[TASK] La2CCl2 (space group P-3m1, no. 164): hole effective mass (harmonic mean over directions) = 2.468 m0